- ordered MgSe0.5Te0.5 (#122), at a pressure of 1.5 GPa: PET-MAD-S 1.6 (machine-learned potential) average κL at 300 K 10.41 W/m-K, phonon thermal conductivity κph in the plane normal to c at 300 K 10.67 W/m-K, c-axis lattice thermal conductivity at 300 K 9.901 W/m-K, mean κ_lat of the monoisotopic crystal at T = 300 K 10.92 W/m-K
- ordered Ga0.4Al0.6N (#160), at a pressure of 6 GPa: PET-OMAD-S (machine-learned potential) average κL at 300 K 131.9 W/m-K, phonon thermal conductivity κph in the plane normal to c at 300 K 161.8 W/m-K, mean κ_lat of the monoisotopic crystal at T = 300 K 141.2 W/m-K
- Al2BAs3 (#156), -1% strain applied along the [0001] axis: PET-OMAD-S (machine-learned potential) average κL at 300 K 26.83 W/m-K, phonon thermal conductivity κph in the plane normal to c at 300 K 29.22 W/m-K, c-axis lattice thermal conductivity at 300 K 22.04 W/m-K, mean κ_lat of the monoisotopic crystal at T = 300 K 26.98 W/m-K
- magnesium aluminium oxide spinel: r2SCAN meta-GGA average κL at 300 K 37.53 W/m-K, mean κ_lat of the monoisotopic crystal at T = 300 K 38.03 W/m-K [measured: thermal conductivity = 15.1 W/(m K) (spinel, ceramic)]
- Al3P2As (P3m1), +1.5% uniaxial strain along [1-100]: PET-OMAD-S (machine-learned potential) average κL at 300 K 42.88 W/m-K, phonon thermal conductivity κph in the plane normal to c at 300 K 49.38 W/m-K, c-axis lattice thermal conductivity at 300 K 29.86 W/m-K, mean κ_lat of the monoisotopic crystal at T = 300 K 42.88 W/m-K
- ordered Mg0.5Zn0.5O (#187): PET-MAD-S 1.6 (machine-learned potential) average κL at 300 K 31.11 W/m-K, phonon thermal conductivity κph in the plane normal to c at 300 K 24.89 W/m-K, c-axis lattice thermal conductivity at 300 K 43.56 W/m-K, mean κ_lat of the monoisotopic crystal at T = 300 K 32.47 W/m-K
- LiBeAs (#129), biaxially strained by -1.5% in the (100) plane: PET-OMat-S (machine-learned potential) average κL at 300 K 9.503 W/m-K, phonon thermal conductivity κph in the plane normal to c at 300 K 11.31 W/m-K, c-axis lattice thermal conductivity at 300 K 5.880 W/m-K, mean κ_lat of the monoisotopic crystal at T = 300 K 9.521 W/m-K
- Sc2InAl3N6 (#164), biaxially strained by -0.8% in the (0001) plane: PET-OMAD-S (machine-learned potential) average κL at 300 K 13.87 W/m-K, phonon thermal conductivity κph in the plane normal to c at 300 K 15.04 W/m-K, c-axis lattice thermal conductivity at 300 K 11.53 W/m-K, mean κ_lat of the monoisotopic crystal at T = 300 K 13.88 W/m-K